At the an optimally tuned hybrid (PBE-based, with a spin-orbit correction) level, La4Ti3O12 (R-3) shows a calculated Eg,dir − Eg,fund (OT hybrid functional) of 0.00 eV.
According to DFT-r2SCAN, PrCu2Sn2 (P4/nmm) has a volume per atom of 21 Å³/atom.
At the PBEsol, with the gap widened to HSE06's level, Cu2InBS4 (I-4) shows an optical dielectric constant ε∞ with the gap opened to match HSE06 of 7.1 and a static permittivity εs (HSE06-corrected band gap) of 9.8.
At the r²SCAN+rVV10 level, KP (P212121) shows an enthalpy of formation of -0.6 eV atom⁻¹.
At the DFT-r2SCAN level, the (110) surface of trinickel silicide (Pm-3n) (without spin polarization) shows an E_surf of 1.6 J/m².
At the r²SCAN+D4 level, Bi2S3 (R-3m) shows a ρ of 6.47 g/cm^3 and an energy above the convex hull of competing phases of 32 meV per atom. Experimentally, Bi2S3 (bismuthinite, stibnite type, Pnma) has a density of 6.8081 g/cm³ (299 K, X-ray diffraction).
According to DFT-HSE06, PbPo (Fm-3m) has a calculated direct band gap of 0.65 eV and a calculated band-gap energy (incl. SOC) of 0.00 eV.
At the AMSET, without screening, in r²SCAN with spin-orbit coupling level, InAlSb2 (P-4m2) (temperature: 600, carriers: electrons, doping: 19) shows a S (AMSET, ne = 10¹⁹ cm⁻³, T = 600 K) of -272 μV/K.
At the r²SCAN+rVV10 level, zirconium tritelluride (P21/m) shows an enthalpy of formation of -0.8 eV atom⁻¹.
At the DFT-r2SCAN level, the (10-10) surface of aluminum iodate (P63) shows an ionization potential (IP) of 7.9 eV.
At the DFT-HSE06 level, CuGaSnS4 (Imma) shows a calculated band gap Eg of 1.5 eV.
At the r²SCAN+U level, CuNiV4O12 (P-1) (temperature: 300) (remark: without scattering by spins) shows a maximum directional κL at 300 K from the r2SCAN+U phonon Boltzmann transport equation of 5.52 W/(m K), an average κL at 300 K without isotope scattering (r2SCAN+U, phonon BTE) of 4.04 W/(m K), an a-axis lattice thermal conductivity κ_lat at 300 K (r2SCAN+U, phonon BTE) of 3.86 W/(m K), a r2SCAN+U phonon thermal conductivity in the b direction at 300 K from the Boltzmann transport equation of 5.48 W/(m K) and a c-axis lattice thermal conductivity at 300 K from the Boltzmann transport equation with r2SCAN+U of 3.48 W/(m K).
According to DFT-r2SCAN, tantalum diantimonide (C2/m) has a volume per atom of 23 Å³/atom.
At the DFT-HSE06 level, CuGeAsSe (Pmn21) shows a volume per atom of 22 Å³/atom.
At the DFT-r2SCAN level, WCoSi (Pnma) shows an enthalpy of formation of -0.3 eV atom⁻¹.
According to r²SCAN with independent particles and HSE06's gap, where absorption reaches 1 per μm, gamma-silver tungstate (Fd-3m) (gap: HSE06, wavelength: 589, thickness: 500) (remark: 0.93 eV above the gap) has a threshold energy hν for an absorption coefficient of 1 per micron of 4.29 eV.
At the r²SCAN+U level, Cs2V5O13 (I4mm) shows a rigidity modulus of 17 GPa and a Young's modulus of 39 GPa.
According to r²SCAN+rVV10, Sc3Sb2Se (C2/m) has a ρ of 5.39 g/cm^3, an energy above the convex hull of competing phases of 18 meV per atom, a cohesion energy of 4.84 eV atom⁻¹ and a total density of states (TDOS) at EF of 0.35 per eV per atom.
At the DFT-r2SCAN level, Cs2BeO2 (P21/c) shows a volume per atom of 22 Å³/atom.
At the DFT-r2SCAN level, the (221) surface of Fe4Ni3 (P-1) shows an E_surf of 2.3 J/m².
According to Boltzmann equation in r²SCAN, Hf7ZrO16 (P1) has a proportion of κL due to wave-like phonon tunnelling at 300 K (Boltzmann equation, r2SCAN) of 6.86 %, a lattice thermal conductivity anisotropy ratio κ_max/κ_min at 300 K (BTE, r2SCAN) of 1.22, a κ_lat along the lowest-conductivity axis (T = 300 K, BTE, r²SCAN) of 8.24 W/(m K), a mean relative phonon linewidth at 300 K (BTE, r2SCAN) of 1.73 %, an average lattice thermal conductivity at 300 K from the Boltzmann transport equation with r2SCAN of 9.12 W/(m K) and a r²SCAN κl,avg at T = 300 K and grain size d = 20 nm of 3.59 W/(m K).
According to OFR2, FeCoNi3 (Cmcm) has a net magnetic moment μ of 1.3 μB/atom.
According to DFT-r2SCAN, the (101) surface of CaIr2GaSi (P4/nmm) has an E_surf of 1.6 J/m².
At the DFT-r2SCAN level, the (331) surface of platinum digermanide (Fm-3m) shows an E_surf of 0.8 J/m².